Simulation summary

Crystal, Space group, Case, Method, me* [m₀]
CsO, Immm, +1% uniaxial strain along [001], WC, 0.57